Calculated properties

Q: What does TM give for BaScSi [P4/nmm, tetragonal] (remark: doubtful: it includes the strain energy of another functional's geometry)?
A: The formation energy is -0.5 eV per atom.

Q: What does OFR2 give for PtNiSi2 [P21/m, monoclinic]?
A: The formation energy is -0.6 eV per atom.